formula  symmetry  theory  result
tetragonal CuPd14Ti  P4/mmm  r²SCAN  interband ε2 (3 eV) 12; interband ε2 (5 eV) 5.6
orthorhombic InAu6Ca  Amm2  r²SCAN  interband ε2 (0.5 eV) 135; interband ε2 (0.75 eV) 70; interband ε2 (1 eV) 49; interband ε2 (1.25 eV) 26; interband ε2 (1.5 eV) 15; interband ε2 (2 eV) 8.4
Pd5Zn2Al  I4/mmm  r²SCAN  interband ε2 (3 eV) 9.6; interband ε2 (5 eV) 5.5
cubic CuRuZrSc  F-43m  r²SCAN  interband ε2 (0.5 eV) 46; interband ε2 (0.75 eV) 40; interband ε2 (1 eV) 32; interband ε2 (1.25 eV) 24; interband ε2 (1.5 eV) 23; interband ε2 (2 eV) 17
orthorhombic Ir3TiHf2  Immm  r²SCAN  interband ε2 (3 eV) 20; interband ε2 (5 eV) 15
tetragonal Ga5Mn2Nb  I4/mmm  r²SCAN  interband ε2 (0.5 eV) 36; interband ε2 (0.75 eV) 32; interband ε2 (1 eV) 27; interband ε2 (1.25 eV) 25; interband ε2 (1.5 eV) 27; interband ε2 (2 eV) 24
rhombohedral ZnMg4Ca2  R-3m  r²SCAN  interband ε2 (0.5 eV) 89; interband ε2 (0.75 eV) 64; interband ε2 (1 eV) 47; interband ε2 (1.25 eV) 42; interband ε2 (1.5 eV) 25; interband ε2 (2 eV) 11
monoclinic AlGe  Cm  r²SCAN  interband ε2 (0.5 eV) 4.5; interband ε2 (0.75 eV) 11; interband ε2 (1 eV) 8.3; interband ε2 (1.25 eV) 6.4; interband ε2 (1.5 eV) 6.6; interband ε2 (2 eV) 11
cubic ZnCuPtHf  F-43m  r²SCAN  interband ε2 (3 eV) 14; interband ε2 (5 eV) 11
orthorhombic Mo8VNb3  Immm  r²SCAN  interband ε2 (0.5 eV) 49; interband ε2 (0.75 eV) 48; interband ε2 (1 eV) 44; interband ε2 (1.25 eV) 39; interband ε2 (1.5 eV) 32; interband ε2 (2 eV) 27
Ti3Co2Ga  P4/mmm  r²SCAN  interband ε2 (0.5 eV) 57; interband ε2 (0.75 eV) 36; interband ε2 (1 eV) 22; interband ε2 (1.25 eV) 23; interband ε2 (1.5 eV) 22; interband ε2 (2 eV) 21
hexagonal Zn3Cu2NiHf3  P-62m  r²SCAN  interband ε2 (0.5 eV) 64; interband ε2 (0.75 eV) 42; interband ε2 (1 eV) 23; interband ε2 (1.25 eV) 16; interband ε2 (1.5 eV) 21; interband ε2 (2 eV) 25
tetragonal BiLaSr  I4/mmm  r²SCAN+rVV10  interband ε2 (0.5 eV) 15; interband ε2 (0.75 eV) 12; interband ε2 (1 eV) 11; interband ε2 (1.25 eV) 6.7; interband ε2 (1.5 eV) 6.7; interband ε2 (2 eV) 8.6
cubic Al2Ti6O  Fm-3m  r²SCAN  interband ε2 (0.5 eV) 89; interband ε2 (0.75 eV) 66; interband ε2 (1 eV) 55; interband ε2 (1.25 eV) 26; interband ε2 (1.5 eV) 25; interband ε2 (2 eV) 16
orthorhombic Bi3PdBa  Pmn21  r²SCAN+rVV10  interband ε2 (3 eV) 11; interband ε2 (5 eV) 6.5
monoclinic ZnAs4  P21/c  r²SCAN  interband ε2 (3 eV) 18; interband ε2 (5 eV) 14
orthorhombic PtLaCa  Amm2  r²SCAN  interband ε2 (0.5 eV) 30; interband ε2 (0.75 eV) 34; interband ε2 (1 eV) 28; interband ε2 (1.25 eV) 20; interband ε2 (1.5 eV) 16; interband ε2 (2 eV) 11
monoclinic In3Cu2La2  C2/m  r²SCAN  interband ε2 (0.5 eV) 69; interband ε2 (0.75 eV) 59; interband ε2 (1 eV) 46; interband ε2 (1.25 eV) 34; interband ε2 (1.5 eV) 31; interband ε2 (2 eV) 21
tetragonal AlZn4La2Ge3  P-4m2  r²SCAN  interband ε2 (0.5 eV) 53; interband ε2 (0.75 eV) 49; interband ε2 (1 eV) 37; interband ε2 (1.25 eV) 31; interband ε2 (1.5 eV) 27; interband ε2 (2 eV) 24
cubic Nb6GeSb  Pm-3  r²SCAN  interband ε2 (0.5 eV) 73; interband ε2 (0.75 eV) 57; interband ε2 (1 eV) 41; interband ε2 (1.25 eV) 43; interband ε2 (1.5 eV) 41; interband ε2 (2 eV) 26
orthorhombic Ga3AgY2  Fmmm  r²SCAN  interband ε2 (3 eV) 12; interband ε2 (5 eV) 9.3
orthorhombic ZnPd2Mg2Sc  Pmc21  r²SCAN  interband ε2 (0.5 eV) 88; interband ε2 (0.75 eV) 61; interband ε2 (1 eV) 39; interband ε2 (1.25 eV) 30; interband ε2 (1.5 eV) 22; interband ε2 (2 eV) 15
Zr2RhIr  Cmcm  r²SCAN  interband ε2 (0.5 eV) 42; interband ε2 (0.75 eV) 34; interband ε2 (1 eV) 37; interband ε2 (1.25 eV) 34; interband ε2 (1.5 eV) 27; interband ε2 (2 eV) 21
Dy2Rh3Si5  C2/c  r²SCAN  interband ε2 (0.5 eV) 57; interband ε2 (0.75 eV) 36; interband ε2 (1 eV) 28; interband ε2 (1.25 eV) 26; interband ε2 (1.5 eV) 19; interband ε2 (2 eV) 15
Zr3BS2  C2/m  r²SCAN  interband ε2 (3 eV) 11; interband ε2 (5 eV) 9.0
tetragonal SnCuPd2  P4/mmm  r²SCAN  interband ε2 (3 eV) 9.2; interband ε2 (5 eV) 6.7
La4AsTe2Se  P2/m  r²SCAN+rVV10  interband ε2 (0.5 eV) 40; interband ε2 (0.75 eV) 28; interband ε2 (1 eV) 9.6; interband ε2 (1.25 eV) 4.0; interband ε2 (1.5 eV) 2.5; interband ε2 (2 eV) 2.1
NbCo2Pd  P4/mmm  r²SCAN  interband ε2 (3 eV) 29; interband ε2 (5 eV) 8.4
Pt2TiIn  Pmmn  r²SCAN  interband ε2 (0.5 eV) 40; interband ε2 (0.75 eV) 38; interband ε2 (1 eV) 30; interband ε2 (1.25 eV) 28; interband ε2 (1.5 eV) 28; interband ε2 (2 eV) 19
monoclinic Y3CS2  C2/m  r²SCAN  interband ε2 (3 eV) 4.8; interband ε2 (5 eV) 6.0
orthorhombic ZnCaSb2  Pnma  r²SCAN+rVV10  interband ε2 (0.5 eV) 50; interband ε2 (0.75 eV) 38; interband ε2 (1 eV) 36; interband ε2 (1.25 eV) 22; interband ε2 (1.5 eV) 11; interband ε2 (2 eV) 9.2
tetragonal WMn2Ge  I4/mmm  r²SCAN  interband ε2 (3 eV) 17; interband ε2 (5 eV) 12